[PBEsol] CHfNW in P3m1, on the lattice of HfNbCN: density of states within about 0.2 eV of the Fermi energy = 0.497 states/eV per atom, average vF = 4.193 10⁵ m/s
[PBE] AuCoZr4 in I422, +1.2% shear strain between [100] and [001]: density of states within about 0.2 eV of the Fermi energy = 1.288 states/eV per atom, elastic strain energy = 0.218 meV/atom, shear stress = 0.293 GPa
[PBE] WTiC in R3m: density of states within about 0.2 eV of the Fermi energy = 0.707 states/eV per atom, average vF = 2.582 10⁵ m/s, directionally averaged bare plasma frequency = 3.030 eV, bare in-plane plasma frequency ωp,ab = 2.923 eV, c-axis Drude plasma frequency = 3.233 eV, orientation-averaged ρλ product = 14.25 10⁻¹⁶ Ω m²
[r2SCAN] Fe2PdNiB4 in Pm (remark: doubtful): density of states within about 0.2 eV of the Fermi energy = 0.256 states/eV per atom
[PBE] O3PbTa in Pm-3m, at 20 GPa: density of states within about 0.2 eV of the Fermi energy = 0.402 states/eV per atom
[PBE+D3(BJ)] S2Ti in P6_3mc: density of states within about 0.2 eV of the Fermi energy = 0.179 states/eV per atom
[PBE] TiCoNiSi6 in P3m1, at 5 GPa: density of states within about 0.2 eV of the Fermi energy = 0.255 states/eV per atom
[PBEsol] Au3Cu4 in Imm2, +2% biaxial strain in the (001) plane: density of states within about 0.2 eV of the Fermi energy = 0.290 states/eV per atom, elastic strain energy = 4.280 meV/atom